First-principles data

Crystal & Symmetry & Case & Theory & Remark & Result \\
\hline
strontium tungsten oxide (SrWO$_{4}$) & C2/c & point defect Ti$_{W}$, 1 of 4 replaced & PBEsol & - & theoretical largest spacing between adjacent energy levels near the Fermi level 3.990 eV; theoretical energy gap between occupied and unoccupied states 0.000 eV \\
Sr3HfRu2O9 & P-3m1 & - & HSE06 & - & largest on-site spin moment 1.456 μB \\
Ti-Ni-Al compound TiNiAl$_{2}$ & P3m1 & point defect Pt$_{Ni}$, 1 of 9 replaced & HSE06 & - & energy of substitution -1.38 eV \\
Ni-Ag-Cu-Al compound NiAgCu$_{2}$Al$_{6}$ & P3m1 & (11-20) surface plane, 8.3 Å thick layer & HSE06 & - & DOS within ~0.2 eV of E$_{F}$ 0.192 states/eV per atom \\
Be2SnGeP4 & I-4 & - & r2SCAN & - & enthalpy of formation -0.30 eV atom⁻¹ \\
vanadium iron sulfide (VFe$_{2}$S$_{4}$) & Cm & - & TM & doubtful: it includes the strain energy of another functional's geometry & E$_{mix}$ (ref. V$_{3}$S$_{4}$ and Fe$_{3}$S$_{4}$, both C2/m) -4.759 meV per atom \\
Pb6Se5Te & C2/m & (010) surface, 6.5 Å film & r2SCAN & - & surface energy 0.59 J m-2 \\
Hf2VPtN & P4/mmm & neutral Pt vacancy, 30-atom cell & TM & - & DOS within ~0.4 eV of E$_{F}$ 0.598 states/eV per atom; spin polarization P close to the Fermi level -19.33 %; total spin moment m$_{s}$ of the cell 6.741 μB; largest on-site spin moment 0.946 μB \\
Zr-Zn-Cd-Pb compound Zr$_{10}$ZnCdPb$_{6}$ & P-31m & - & BEEF-vdW & - & enthalpy of formation -0.23 eV atom⁻¹ \\
IrAg2Zn8 & Immm & (001) surface, 17.0 Å film & HSE06 & doubtful: it includes the strain energy of another functional's geometry & surface energy 0.93 J m-2 \\
manganese rhodium sulfide (MnRh$_{2}$S$_{4}$) & I4$_{1}$/amd & point defect Pd$_{Rh}$, 1 of 8 replaced & r²SCAN+rVV10 & doubtful & total spin moment m$_{s}$ of the cell 0.000 μB; largest on-site spin moment 4.134 μB \\
CdPb$_{4}$Se$_{2}$STe$_{2}$ & Cm & - & HSE06 & - & average distance from Se to its 6 nearest neighbors 3.028 Å; average distance from S to its 6 nearest neighbors 2.974 Å \\
Ba6Mg2In & Fmmm & neutral Ba vacancy (next to 9 Ba, 2 In and 2 Mg), 27-atom cell, from the pure elements & r²SCAN+SOC & doubtful: it includes the strain energy of another functional's geometry & formation enthalpy 1.55 eV \\
VMoPtNi & Pmmm & Ti substituting for V, 1 in 8 & PBEsol & - & DOS within ~0.4 eV of E$_{F}$ 0.850 states/eV per atom \\
V-Rh-Al compound V$_{2}$Rh$_{9}$Al & P4/mmm & neutral point defect Rh$_{V}$, 48-site supercell & r2SCAN & - & DOS within ~0.4 eV of E$_{F}$ 0.812 states/eV per atom \\
Sc2CoAs & Amm2 & P substituting for As, 1 in 6 & AM05 & - & DOS within ~0.4 eV of E$_{F}$ 0.766 states/eV per atom \\
Ca-Fe-Sn compound CaFeSn$_{3}$ & I4mm & neutral point defect V$_{Fe}$, relative to the pure elements, supercell of 25 atoms & r²SCAN+rVV10 & doubtful: it includes the strain energy of another functional's geometry & formation enthalpy -0.30 eV \\
α-MoB2 & P6/mmm & Nb substituting for Mo, 5.56% Nb & revTPSS & - & DOS within ~0.4 eV of E$_{F}$ 0.464 states/eV per atom \\
yttrium bismuth telluride (Y$_{6}$Bi$_{5}$Te) & C2/m & (010) surface plane, 19.8 Å thick layer & r²SCAN+D3(BJ) & - & DOS within ~0.2 eV of E$_{F}$ 0.307 states/eV per atom \\
ruthenium copper oxide (Ru$_{2}$CuO$_{6}$) & P4$_{2}$/mnm & - & PBEsol & - & mean atomic volume 10.2 Å³ per atom \\
Ti-Sn compound Ti$_{3}$Sn & Pm-3m & - & optB86b-vdW & - & DOS within ~0.4 eV of E$_{F}$ 1.526 states/eV per atom \\
La-Rh-Au-Ga compound La$_{2}$Rh$_{3}$AuGa$_{4}$ & P-4m2 & neutral point defect V$_{Rh}$ (4-fold site), 30-site supercell & rMS-RPBEl & - & DOS within ~0.4 eV of E$_{F}$ 0.675 states/eV per atom \\
Mg2Sc2Ag3Zn & P-4m2 & neutral Sc vacancy, 32-atom cell, from the pure elements & PET-OMat-S (machine-learned potential) & - & formation enthalpy 1.94 eV \\
SrPb3Zr4Se12 & Pm & - & PBEsol & - & CBM effective mass 0.62 mₑ \\